Computed values

formula  method  remark  thermochemical onset at 0 K [eV]
MoOI2⁺ + O + 2e⁻ channel in electron ionization of gaseous MoO2I2  B2GP-PLYP-D3(BJ)//ωB97X-D3(BJ)  not checked against measurements  14.70
H⁻ formation from gaseous GeHI3 by electron-induced ion-pair dissociation, leaving GeI3⁺  PBE0-D3(BJ)//ωB97X-D3(BJ)  not checked against measurements  9.84
appearance of Br⁺ from gaseous InClBr2 under electron impact (co-products: InClBr + 2 e⁻)  PBE0-D3(BJ)//ωB97X-D3(BJ)  not checked against measurements  14.87
the gas-phase dissociative ionization e⁻ + RhCl → Rh⁺ + Cl + 2 e⁻  CCSD(T)//ωB97X-D3(BJ)  not checked against measurements; an atom's spin-orbit lowering may be too small  10.90